{"formula": "SiC₃", "sg": "Imm2, #44", "case": "+2% uniaxial strain along [100]", "xc": "GGA-PBEsol", "a-axis lattice constant [Å]": 2.834, "lattice constant b [Å]": 9.417, "c [Å]": 4.906, "calculated density [g/cc]": 3.253, "avg. NN distance r_NN [Å]": 1.626, "minimum first-shell coordination distance d_min of Si [Å]": 1.843}
{"formula": "PtPdNi₂", "sg": "Cm, #8", "case": "spins alternating (100) planes", "xc": "LDA", "theoretical band gap [eV]": 0.00}